At the r2SCAN level, the (331) surface plane of PtZnSn (F-43m, no. 216) shows a surface energy γ of 0.99 J/m².
At the r2SCAN level, the (001) surface of Sc3MgIn (Cmcm) shows a surface energy γ of 1.20 J/m².
At the r2SCAN level, the (10-1) surface of SiTeS (C2/m) shows a surface energy γ of 0.04 J/m².
At the r2SCAN level, the (010) surface of CdAlSbSe (Pmn21) shows a surface energy γ of 0.29 J/m².
According to r2SCAN, the (104) surface of CaLaPd4Si4 (P4/mmm) has a surface energy γ of 1.22 J/m².
At the r2SCAN level, the (100) surface plane of Hf2Ni7 (C2/m, no. 12) (no spin) shows a surface energy γ of 2.49 J/m².
According to r2SCAN, the (11-23) surface plane of Mn3SiC (R-3m, no. 166) (remark: perhaps lowered by a distortion) has a surface energy γ of 1.71 J/m².
At the r2SCAN level, the (001) surface of Ga3AlN4 (Pm) shows a surface energy γ of 1.89 J/m².
According to r2SCAN, the (001) surface of ErBiO3 (Ibca) has a surface energy γ of 0.64 J/m².
At the r2SCAN level, the (001) surface plane of Ta2NiAs (P21/m, no. 11) (no spin) shows a surface energy γ of 2.16 J/m².
According to r2SCAN+rVV10, the (21-30) surface plane of Nb3Te4 (P63/m, no. 176) has a surface energy γ of 0.78 J/m².
According to r2SCAN, the (101) surface plane of WPt (P4/mmm, no. 123) has a surface energy γ of 2.40 J/m².
At the r2SCAN+rVV10 level, the (01-12) surface of TlAgO2 (R-3m) shows a surface energy γ of 0.69 J/m².
At the r2SCAN+rVV10 level, the (010) surface plane of scandium sesquitelluride (Fddd, no. 70) shows a surface energy γ of 0.50 J/m².
At the r2SCAN level, the (102) surface plane of Ag16Ga7AlB8S32 (I-4, no. 82) shows a surface energy γ of 0.43 J/m².
According to r2SCAN, the (101) surface of V2B3 (Cmcm) has a surface energy γ of 3.00 J/m².